First-principles data

HSEsol run on Ca3TeSeS [Imm2] finished: formation energy = -2.12 eV/atom
r2SCAN+U run on antiferrodistortive strontium titanate finished: formation energy = -3.46 eV/atom [experimental value: SrTiO3 (Pm-3m): formation enthalpy -400.9 kcal/mol (298 K)]